ZrN (zirconium mononitride) in #225, solute Ti atoms, chemical potentials bounded by the elemental phases or spontaneous vacancy formation, competing compounds not considered by PBEsol on r2SCAN geometries (remark: not checked against measurements) => equilibrium Ea for interstitial diffusion from the ground-state site, Zr-rich 8.79 eV, equilibrium Ea for interstitial diffusion from the ground-state site, N-rich 11.76 eV
gaseous HNiPr2, name: diisopropylamine by binary-encounter-Bethe (BEB) theory on Hartree-Fock orbitals with an ωB97M-V threshold (remark: not checked against measurements) => 10 eV total electron ionisation (EI) cross-section 0.255 Å², 12 eV total electron ionisation (EI) cross-section 0.575 Å², 15 eV total electron ionisation (EI) cross-section 1.81 Å², 20 eV total electron ionisation (EI) cross-section 5.74 Å², 30 eV total electron ionisation (EI) cross-section 11.8 Å², 50 eV total electron ionisation (EI) cross-section 17.1 Å²
bare amorphous InGaZnO4, N atom (bonded to 2 C and In, and to In of the surface) of intact adsorbed In(NMe2)3, coverage 0.86 per nm² by HSE06 ΔSCF on r2SCAN+rVV10 geometries (remark: not checked against measurements; one small patch, and a learned potential made the glass) => core-level N 1s binding-energy shift (relative to N bonded to 2 C and In in gaseous In(NMe2)3) 0.96 eV
rutile TiO₂ codoped with 1 Al_Ti and 1 Ta_Ti per 8 f.u., most energetically favorable configuration examined, (001) film with 0% biaxial misfit strain, symmetry Cm, ideal rutile parent-cell axes a ≤ b by r2SCAN+rVV10 (remark: not checked against measurements; undoped rutile TiO2 comes out much too soft; includes local shifts around the defects) => site-averaged Ti polar displacement δa 0.020 Å, avg. Ti polar shift ∥ b 0.020 Å, polar displacement parallel to c averaged over titanium sites 0.033 Å
amorphous SiBCN with 8% H (modelled as Si28B24N54C8H10), reaction B-N + H2O → B-OH + H-N of one molecule with one B-N bond, at one 1.45 Å bond picked for a low transition state, with the attacked B bonded to 3 N, and the leaving N to 1 H and 2 B at angles of 104° and 118° to the bond by PBE0-D3(BJ) on r2SCAN+rVV10 geometries (remark: not checked against measurements; the glass is a bond-switching model; other bonds change too; this glass's gap and easiest reactions may be those of defects) => energy of the molecular precursor state relative to the gas-phase molecule plus the empty glass -1.20 eV
hydroxylated α-cristobalite SiO₂(101) (single silanols, 4.9 OH/nm²), C atom (in C3H8ClOSi; bonded to 3 H and C) of the adsorbed product of the step O-Si(nPr)Cl2* + H2O → O-Si(nPr)Cl(OH)* + HCl (earlier: Si(nPr)Cl3 binds at O-H and loses Cl as HCl), adsorbed at a surface density of 0.61 × 10¹⁴ per cm² by r2SCAN ΔSCF on r2SCAN+rVV10 geometries (remark: not checked against measurements; the product may have lower forms) => core-level C 1s binding-energy shift (relative to C bonded to 3 H and C in gaseous Si(nPr)Cl3) -0.83 eV, initial-state part of the C 1s shift (relative to C bonded to 3 H and C in gaseous Si(nPr)Cl3) -0.17 eV, final-state (screening) part of the C 1s shift (relative to C bonded to 3 H and C in gaseous Si(nPr)Cl3) -0.66 eV
wurtzite-structure Al₀.₇₅Sc₀.₂₅N containing 4.17 at.% magnesium and 4.17 at.% zirconium relative to total cations, zero pressure, one Al₃₂Sc₁₂Zr₂Mg₂N₄₈ SQS, single-domain state by r2SCAN+rVV10 (remark: this method missed its lab check) => piezoelectric coefficient d33 18.9 pm/V, piezoelectric coefficient d31 -7.0 pm/V, piezoelectric coefficient d15 -2.9 pm/V, effective d33,f of a film clamped by its substrate, along c 10.76 pm/V
gaseous ZrF2(OH)2, name: difluorodihydroxozirconium by binary-encounter-Bethe (BEB) theory on Hartree-Fock orbitals with an ωB97M-V threshold (remark: not checked against measurements; Hartree-Fock's electronic state may differ from DFT's) => peak total electron-impact ionisation cross-section 8.72 Å², electron kinetic energy at the ionisation cross-section peak (E_peak) 108 eV
Mn-doped m-Hf₀.₅Zr₀.₅O₂ (P21/c), 3.12 cat% Mn, with 1.56% compensating O vacancies, unstressed, disorder represented by a single Zr₁₆Hf₁₅MnO₆₃ quasirandom cell by r2SCAN+rVV10 => average Bader charge of Mn 1.51 e, average Bader charge of Hf 2.72 e, average Bader charge of Zr 2.68 e, average Bader charge of O -1.35 e
monoclinic hafnia in #14, Ta_Hf–Hᵢ pair, charge 0, C1 symmetry, local vibrational mode: the highest of 3, mainly a stretch of Ta-H by r²SCAN => harmonic vibrational frequency 1936 1/cm, wavenumber ν̃ in the harmonic approximation for ²H on the defect's H site 1376 1/cm
amorphous indium gallium zinc oxide with an atomic ratio of In:Ga:Zn = 2:1:1, In atom (neighbours O at 2.13, 2.20, 2.22, 2.33 and 2.34 Å; H at 1.75 Å; nearest metal Zn at 3.03 Å; 1.75 Å from the defect) at interstitial H (charge -1; as H on metal; nearest metals In at 1.8 Å, Ga at 2.6 Å, Zn at 2.7 Å, Zn at 2.7 Å and In at 2.7 Å) by LAK on r2SCAN geometries (remark: such values missed their lab check, which had only other elements; a learned potential made the glass; usually not the lowest form at this charge; includes a lasting rearrangement of the glass) => indium-115 quadrupolar coupling C_Q -396 MHz, asymmetry parameter of the nuclear quadrupole interaction 0.57
clean NiSi(010) surface (indexed in Pnma with b as the shortest axis), adsorbed atomic S, adsorbed at a surface density of 0.89 × 10¹⁴ per cm² by r2SCAN on r2SCAN+rVV10 geometries (remark: the thin slab distorts; the surface is metastable, as it has a lower form; a bond of the surface opens) => WF after adsorption 4.91 eV